According to DFT-LDA, trigonal Sc2InGaO6 [#164] (remark: doubtful: it includes the strain energy of another functional's geometry) has an E_form of -2.81 eV/atom.

According to DFT (PBEsol), tetragonal MgRhCu2 [#123] has an E_form of -0.16 eV/atom.

At the TASK level, tetragonal Fr2CsH3 [#139] (on the lattice of Fr2RbH3) shows a calculated band gap of 4.24 eV.

According to DFT-LDA, tetragonal CaYSe2 [#123] (remark: without LO-TO splitting) has an ω_max(Γ) of 246 cm-1.

According to HSE06 hybrid DFT, cubic K2SrOsO6 [#225] has a calculated band gap of 2.07 eV.

According to HSE06 hybrid DFT, tetragonal Cs2KMoBrF5 [#107] (+3% biaxial strain in the (001) plane) (remark: without LO-TO splitting) has an ω_max(Γ) of 475 cm-1.

At the PET-OMAD-S+D3(BJ) (machine-learned potential) level, trigonal Li2BaSrSb2 [#164] shows an E_form of -1.01 eV/atom.

According to r2SCAN meta-GGA, triclinic GaAsSSe3 [#1] (on the lattice of GaPSSe3) has a lowest zone-center optical phonon frequency (negative if imaginary) of 55.28 cm-1, an orientationally averaged electronic relative permittivity εr,∞ of 6.932 and a directionally averaged long-wavelength refractive index of 2.633.